First-principles data

CHC* on Si-terminated CoSi₂(111) by r²SCAN+rVV10//rev-vdW-DF2 (remark: the same calculation in rev-vdW-DF2 missed its lab check) → formation energy w.r.t. CH₄(g) + H₂(g) 3.45 eV
CHCHC adsorbed on NiSi(111) exposing both Ni and Si atoms by optB88-vdW//rev-vdW-DF2 (remark: the same calculation in rev-vdW-DF2 missed its lab check) → formation energy w.r.t. CH₄(g) + H₂(g) 3.36 eV
SiHBr on Si-terminated TiSi(210) (b < c < a setting) by rev-vdW-DF2 (remark: this method missed its lab check) → formation energy relative to SiH₄(g), HBr(g) and H₂(g) -1.77 eV
interstitial-type H defect near the boundary of non-crystalline Al₂O₃ on non-crystalline InGaZnO₄, d = 4.7 Å from interface 1 into a-InGaZnO₄, bonding: 1 O (q = +1), 1 In + 1 Zn (q = -1), EF = VBM of a-InGaZnO₄, reference: molecular H₂ by HSE06 hybrid DFT (remark: one site in one model; includes a wider rearrangement of the stack; not converged with the cell's size; not checked against measurements) → formation energy, charge state +1 -3.51 eV
CH3CH2CH2CH adsorbed on N/Ti-terminated TiN(100) by optB88-vdW//rev-vdW-DF2 (remark: the same calculation in rev-vdW-DF2 missed its lab check) → formation energy w.r.t. CH₄(g) + H₂(g) 3.42 eV
O vacancy close to the GaN(11̄00)/SiO₂ interface, a-SiO₂, distance to interface 2: 2.2 Å, site coordination: 2 Si, EF = E_VBM(GaN), reference: O₂ molecule by r2SCAN meta-GGA (remark: one site in one model; not checked against measurements) → formation energy, charge state +2 4.29 eV, formation energy, charge state +1 4.62 eV, formation energy, charge state 0 5.11 eV
interstitial F in amorphous In-Ga-Zn oxide (In:Ga:Zn = 2:3:1), at a site where it rests at charge -1 as a fluoride ion, with F bonded to Ga at 1.99 Å, In at 2.10 Å, Fermi level at the conduction band minimum, against ½F2 by HISS (remark: a learned potential made the glass; not checked against measurements; one site in one model) → formation energy of the defect in the -1 charge state -3.62 eV
CH₃CC adsorbed on RhSi(011) (MnP type, b < a < c setting) with Si termination by RPBE//rev-vdW-DF2 (remark: the same calculation in rev-vdW-DF2 missed its lab check) → formation energy w.r.t. CH₄(g) + H₂(g) 4.48 eV
Mo(N(CH3)2)4(NH3) adsorbed on Mo/N-terminated β-Mo2N(001) by optB88-vdW//rev-vdW-DF2 (remark: the same calculation in rev-vdW-DF2 missed its lab check; some starts fell apart, so it may be short-lived) → formation energy taking Mo(s), CH₄(g), NH₃(g) and H₂(g) as the reference states 4.38 eV
Al(N(CH₃)₂)3F adsorbed on a (100)-oriented, aluminum-terminated RuAl substrate by r²SCAN+rVV10//rev-vdW-DF2 (remark: the same calculation in rev-vdW-DF2 missed its lab check) → formation energy relative to Al(s), CH₄(g), NH₃(g), HF(g) and H₂(g) 0.22 eV
ScCpCl adsorbed on Sc/Si-terminated ScSi(010) (axes c < a < b) by optB88-vdW//rev-vdW-DF2 (remark: the same calculation in rev-vdW-DF2 missed its lab check; the program warned about an electronic state) → formation energy taking Sc(s), CH₄(g), HCl(g) and H₂(g) as the reference states 0.99 eV
CH₃N adsorbed on Ti₅Si₃(0001) exposing both Si and Ti atoms by RPBE//rev-vdW-DF2 (remark: the same calculation in rev-vdW-DF2 missed its lab check; the program warned about an electronic state) → formation energy relative to CH₄(g), NH₃(g) and H₂(g) -0.34 eV
ZrI2 adsorbed on Si-terminated ZrSi2(021) (axes c < a < b) by rev-vdW-DF2 (remark: this method missed its lab check) → formation energy, ΔE_form, using solid Zr, HI gas and H₂ gas as references -4.70 eV
N on O's site in amorphous InGaZnO4 of low density (5.24 g/cm³), at an O site originally bonded to Ga at 1.82 Å, Ga at 1.89 Å, Zn at 2.03 Å, Fermi level at the conduction band minimum, against ½N2 and ½O2 by HSE06 (relaxed in HSE06) (remark: a learned potential made the glass; not checked against measurements, and a related check on crystals missed; one site in one model) → formation energy of the defect in the +1 charge state 6.21 eV, formation energy of the defect in the 0 charge state 4.69 eV, formation energy of the defect in the -1 charge state 3.81 eV
peroxide defect formed by hole self-trapping (charge state +2) in amorphous In-Ga-Zn-O (In:Ga:Zn = 10:1:1), on atoms within a few Å of an O site at the VBM, initially bonded to Zn (1.91 Å), In (2.09 Å) and In (2.11 Å), EF at the CBM, relative to the pristine film by r2SCAN meta-GGA (remark: a learned potential made the glass; not checked against measurements, and a related check on crystals missed; one site in one model; the holes would rather be in the valence band) → formation energy of the defect in the +2 charge state 2.06 eV
CH₃N on the Si-terminated C49-TiSi₂(021) surface (a < c < b) by optB88-vdW//rev-vdW-DF2 (remark: the same calculation in rev-vdW-DF2 missed its lab check) → formation energy relative to CH₄(g), NH₃(g) and H₂(g) -0.11 eV
oxygen interstitial defect in amorphous In-Ga-Zn oxide of metal composition In:Ga:Zn = 2:1:2, site of a peroxide dumbbell at defect charge 0, one O lying 2.00 Å from Zn and 2.14 Å from In, its partner 1.93 Å from Zn and 2.27 Å from In, Fermi level at EC, half of one O₂ molecule as reference by HISS (remark: a learned potential made the glass; not checked against measurements, and a related check on crystals missed; one site in one model) → formation energy of the defect in the 0 charge state 0.47 eV, formation energy of the defect in the -2 charge state -1.13 eV
self-trapped holes (a peroxide at charge +2) in amorphous In-Ga-Zn oxide (In:Ga:Zn = 4:1:1), on atoms within a few Å of an O site at the top of the valence band, originally bonded to Zn at 1.91 Å, Zn at 1.91 Å, In at 2.12 Å, Fermi level at the conduction band minimum, against the perfect film by HSE06 hybrid DFT (remark: a learned potential made the glass; not checked against measurements, and a related check on crystals missed; one site in one model) → formation energy of the defect in the +2 charge state 2.52 eV
cyclo[CCHCHCHCH] adsorbed on Ru(0001) by r²SCAN+rVV10//rev-vdW-DF2 (remark: the same calculation in rev-vdW-DF2 missed its lab check) → formation energy w.r.t. CH₄(g) + H₂(g) 5.04 eV
atomic H adsorbed on Al/Ni-terminated NiAl(110) precovered with 1.8 Ni(Cp) per nm², 1.64 nm² of surface per periodic cell by optB88-vdW//rev-vdW-DF2 (remark: the same calculation in rev-vdW-DF2 missed its lab check on clean surfaces) → energy of formation from H₂(g) -0.35 eV
Rh(CH₃CH(CH₂)CH₃)(CO)₂ adsorbed on RhAl(110) terminated by both Al and Rh atoms by RPBE//rev-vdW-DF2 (remark: the same calculation in rev-vdW-DF2 missed its lab check) → formation energy taking Rh(s), CH₄(g), H₂O(g) and H₂(g) as the reference states 6.78 eV
Al(CH₂CHCH₂)(CH₃) adsorbed on IrAl(110) exposing both Al and Ir atoms by optB88-vdW//rev-vdW-DF2 (remark: the same calculation in rev-vdW-DF2 missed its lab check) → formation energy, ΔE_form, using solid Al, CH₄ gas and H₂ gas as references 1.16 eV
PCH₃ adsorbate on the aluminum-terminated (001) face of θ-CuAl₂ by rev-vdW-DF2 (remark: this method missed its lab check) → formation energy relative to CH₄(g), PH₃(g) and H₂(g) -0.82 eV
cyclo[CH(SiCl)CHCHCHCH] adsorbed on Mo/Si-terminated tetragonal MoSi2(110) by optB88-vdW//rev-vdW-DF2 (remark: the same calculation in rev-vdW-DF2 missed its lab check) → formation energy with HCl(g), SiH₄(g), CH₄(g) and H₂(g) as reference species 3.13 eV